Calculated properties

optB88-vdW//r²SCAN+rVV10 run on bare Mo(110) surface, reaction toluidine → C7H8N* + H* (by C-H scission; toluidine = p-toluidine), 1.12 nm² cell (remark: not checked against measurements) finished: reaction energy with the products still adsorbed and the surface annealed, referenced to the separated reactants = -3.61 eV
RPBE//rev-vdW-DF2 run on surface step WCl6* + SiCl3* → WCl5* + SiCl4* on the silicon-terminated (112) face of tetragonal WSi2 (remark: this method puts whole depositions too far uphill) finished: ΔE_rxn (species adsorbed separately) = 0.33 eV
rev-vdW-DF2 run on CoAl(110), Al/Co-terminated: cyclo[CCHCHCHCH]* → cyclo[CCCHCHCH]* + H* (remark: not checked against measurements) finished: ΔE_rxn (species adsorbed separately) = -0.44 eV
rev-vdW-DF2//r²SCAN+rVV10 run on bare Si(100), with buckled dimers (p(2×2)), etch step (*Si)2(*SiF)SiF → (*Si)2SiF2 + *Si (F moving from its neighbour; once the site has reacted with 1 F2), 1.18 nm² cell (remark: not checked against measurements; other bonds change too) finished: reaction energy (to the product, at the best site found) = 1.29 eV
r²SCAN+rVV10//rev-vdW-DF2 run on Al(CH3)2ClI* → Al(CH3)ClI* + CH3* on Al-terminated Al3Ti(110) (remark: this method puts whole depositions too far uphill) finished: ΔE_rxn (species adsorbed separately) = -0.36 eV
optB88-vdW//r²SCAN+rVV10 run on methylated amorphous SiO2 (a model of SiOCH), with 2.8 Si-CH3 and 1.4 OH per nm², reaction O-H* + Mo(cht)(CO)3 → O-Mo(CO)3(cht·H)* (Mo(cht)(CO)3 = tricarbonyl(cycloheptatriene)molybdenum), 1.45 nm² cell (remark: not checked against measurements; a structure isn't fully relaxed; one patch of a glass that a learned potential made; the slab may have a lower form) finished: energy of the adsorbed products relative to the separated reactants = -0.81 eV
r²SCAN+rVV10//rev-vdW-DF2 run on the reaction MoH(Cp)* → Mo(Cp)* + H* on Si-terminated Mo3Si(110) (remark: this method puts whole depositions too far uphill) finished: ΔE_rxn (species adsorbed separately) = 0.14 eV
rev-vdW-DF2//r²SCAN+rVV10 run on bare W(110) surface, reaction HfCp2Me2 → Hf(C5H5)2Me* + Me* (HfCp2Me2 = bis(cyclopentadienyl)dimethylhafnium) at a full inhibitor layer of bis(dimethylamino)dimethylsilane (bound by SiMe2(NMe2)2 → SiC4H12N* + C2H6N*; 1.3 per nm²), 1.48 nm² cell (remark: not checked against measurements; the inhibitors move aside, over an unknown barrier) finished: energy of the adsorbed products relative to the separated reactants = 0.95 eV
rev-vdW-DF2 run on reaction NiCp(NO)* → Ni(Cp)* + NO* on Ni-terminated δ-Ni2Si(100) (axes b < a < c) (remark: this method puts whole depositions too far uphill) finished: ΔE_rxn (species adsorbed separately) = 0.00 eV
RPBE//rev-vdW-DF2 run on Al(CH3O)I2_ads → Al(CH3O)I_ads + I_ads on aluminum-terminated Al3Ta(110) (remark: this method puts whole depositions too far uphill) finished: ΔE_rxn (species adsorbed separately) = 0.31 eV
RPBE//r²SCAN+rVV10 run on otherwise clean Si(001) 2×1 surface with one substitutional C atom dimerised with the first atom, reaction H* + H* → H2(g) (recombinative desorption) at neighbouring atoms of two dimers in one row (Si-H and Si-H), 2.36 nm² cell (remark: not checked against measurements) finished: reaction energy with products at infinite separation = 1.26 eV, ΔE(ads. products), pre-desorption reaction energy = 1.37 eV, desorption energy of the gaseous product = -0.11 eV
r²SCAN+rVV10//rev-vdW-DF2 run on the reaction HfI* + H* → Hf* + HI* on Si-terminated HfSi(210) (axes b < c < a) (remark: this method puts whole depositions too far uphill) finished: ΔE_rxn (species adsorbed separately) = 2.54 eV
r²SCAN+rVV10//rev-vdW-DF2 run on bond-breaking step that turns adsorbed CH3C(O)CHC(CH2)O into adsorbed CH3C(O)CHCCH2 plus oxygen adatom on Al/Sc-terminated Al3Sc(111) (remark: not checked against measurements) finished: ΔE_rxn (species adsorbed separately) = -1.49 eV
r²SCAN+rVV10//rev-vdW-DF2 run on the reaction Ir(MeCp)(cod)* → Ir(cod)* + (MeCp)* on Ir(111), cod: 1,5-cyclooctadiene (remark: this method puts whole depositions too far uphill) finished: ΔE_rxn (species adsorbed separately) = -3.14 eV
RPBE//rev-vdW-DF2 run on ligand loss from adsorbed Ru(cyclo[C(CHCH3)CHCHCHCHCH])(chd) to give Ru(chd)* and cyclo[C(CHCH3)CHCHCHCHCH]* on Ru(10-11), chd: 1,3-cyclohexadiene (remark: this method puts whole depositions too far uphill) finished: ΔE_rxn (species adsorbed separately) = -0.52 eV
rev-vdW-DF2 run on adsorbed HCl + adsorbed O → adsorbed OH + adsorbed Cl over Cu(111) (remark: not checked against measurements) finished: ΔE_rxn (species adsorbed separately) = -1.69 eV
HSE06-D3(BJ)//r²SCAN+rVV10 run on Si0.5Ge0.5(001)-(2×1) at the Si in-plane lattice parameter (ε = −2.0%), otherwise clean, reaction H* + H* → H2(g) (recombinative desorption) at the two atoms of one dimer (Si-H and Si-H), 2.36 nm² cell (remark: not checked against measurements; one random arrangement of the alloy) finished: reaction energy with products at infinite separation = 1.94 eV, ΔE(ads. products), pre-desorption reaction energy = 1.85 eV, desorption energy of the gaseous product = 0.10 eV
optB88-vdW//rev-vdW-DF2 run on surface reaction NH2_ads + O_ads → NH_ads + OH_ads on Si-terminated CoSi2(111) (remark: not checked against measurements) finished: ΔE_rxn (species adsorbed separately) = 0.54 eV
optB88-vdW//rev-vdW-DF2 run on Al(CH3)F2_ads → Al(CH3)F_ads + F_ads on aluminum-terminated RuAl(100) (remark: this method puts whole depositions too far uphill) finished: ΔE_rxn (species adsorbed separately) = 0.80 eV
optB88-vdW//rev-vdW-DF2 run on CH3CCH2* decomposition to CH2CCH2* + H* over Mo/N-terminated β-Mo2N(001) (remark: not checked against measurements) finished: ΔE_rxn (species adsorbed separately) = -0.38 eV
RPBE//rev-vdW-DF2 run on reaction Al(C2H5)(dmap)* → Al(C2H5)* + dmap* on Al-terminated θ-CuAl2(001), dmap: 1-dimethylamino-2-propoxide (remark: this method puts whole depositions too far uphill) finished: ΔE_rxn (species adsorbed separately) = 0.31 eV
r²SCAN+rVV10 run on hydroxylated monoclinic ZrO2(-111) with 4.5 bridging OH nm⁻², reaction O-H* + MoCp2H2 → O-MoH2(C5H5)* + CpH (MoCp2H2 = bis(cyclopentadienyl)dihydridomolybdenum), 1.33 nm² cell (remark: not checked against measurements) finished: energy of the adsorbed products relative to the separated reactants = 0.06 eV, reaction energy from the separated reactants to the separated products = 0.14 eV, desorption energy of the gaseous by-product = 0.07 eV
r²SCAN+rVV10//rev-vdW-DF2 run on transfer of SiH2 from adsorbed cyclo[C(CH2CH3)(SiH2)CHCHCHCH] to the (Ni,Si)-terminated (111) face of NiSi to leave an adsorbed EtCp ligand (remark: not checked against measurements) finished: ΔE_rxn (species adsorbed separately) = -0.86 eV
ωB97M-V//r²SCAN+rVV10 run on a-Si3N4 with 4.3 NH2/nm² and 4.3 NH/nm², reaction Mo(CO)6 → MoC6O6(NH2)* (in which the surface's Si-N bond parts, with what it took from the surface in brackets) at a full inhibitor layer of trichloro(propyl)silane (bound by Si(nPr)Cl3 + H* → SiC3H7Cl2* + HCl; 2.6 per nm²), 1.16 nm² cell (remark: not checked against measurements; its edge-sharing tetrahedra may be unusually reactive; one patch of a glass that a learned potential made; the slab has a lower form) finished: energy of the adsorbed products relative to the separated reactants = 1.40 eV
rev-vdW-DF2//r²SCAN+rVV10 run on amorphous InGaZnO4 with 6.9 OH/nm², reaction O-H* + HfCl4 → O-HfCl3* + HCl (first ligand exchange), 1.16 nm² cell (remark: not checked against measurements; one patch of a glass that a learned potential made) finished: reaction energy from separated reactants to separated products = -1.12 eV, energy of reaction from isolated reactants to adsorbed products, before any product desorbs = -1.53 eV, desorption energy of the gaseous product = 0.42 eV
rev-vdW-DF2 run on the reaction SiH* → H* + Si* on Rh(111) precovered with 7.9 CO per nm², 1.01 nm² cell (remark: not checked against measurements) finished: ΔE_rxn (species adsorbed separately) = 0.14 eV
optB88-vdW//r²SCAN+rVV10 run on amorphous TiO2 with 4.1 OH/nm², reaction O-[C3H9Si]* + MoCl5 → O-MoCl4* + [C3H9Si]Cl at a full inhibitor layer of (dimethylamino)trimethylsilane (bound by SiMe3(NMe2) + H* → SiC3H9* + C2H7N; 3.4 per nm²), less one molecule per cell,, 1.46 nm² cell (remark: not checked against measurements; one patch of a glass that a learned potential made; the separated products may be too high) finished: reaction energy from the separated reactants to the separated products = -1.04 eV
r²SCAN+rVV10 run on Al(111) with 3.6 H/nm² on the terrace, etch step *AlH2 + *H → AlH3(g) (the Al is an adatom, and takes H from the terrace), 1.10 nm² cell (remark: not checked against measurements) finished: ΔE_rxn (to separated products) = 0.89 eV, reaction energy with the adsorbed products as the final state = -0.47 eV, product desorption energy = 1.36 eV, ΔE_rxn with the product adsorbed in its lowest-energy form found = -0.56 eV, desorption energy of the gaseous product relative to its most stable adsorbed state found = 1.46 eV
rev-vdW-DF2 run on the reaction SiH4* → SiH3* + H* on Si-terminated PtSi(011) (axes b < a < c) (remark: not checked against measurements) finished: ΔE_rxn (species adsorbed separately) = -1.32 eV
RPBE//rev-vdW-DF2 run on the reaction SiHCl* → SiH* + Cl* on Si-terminated hexagonal MoSi2(10-11) (remark: not checked against measurements) finished: ΔE_rxn (species adsorbed separately) = -0.35 eV
RPBE//rev-vdW-DF2 run on bond-breaking step that turns adsorbed CHCHCH into adsorbed CHCHC plus hydrogen adatom on N/Ti-terminated TiN(100) (remark: not checked against measurements) finished: ΔE_rxn (species adsorbed separately) = 0.98 eV
rev-vdW-DF2//r²SCAN+rVV10 run on AlN(0001), with NH2 on three in four of the top Al atoms and NH3 on the rest, carrying the product of N-H* + MoO2Cl2 → N-MoO2Cl* + HCl, reaction MoO2Cl* + H2 → MoHO2* + HCl, 1.00 nm² cell (remark: not checked against measurements; the adsorbed by-product has given its proton to another atom; the polar slab has an unscreened field; the precursor's own reaction is doubtful; the reference surface relaxed to a lower form) finished: energy of the adsorbed products relative to the separated reactants = 1.20 eV, desorption energy of the gaseous by-product = 0.55 eV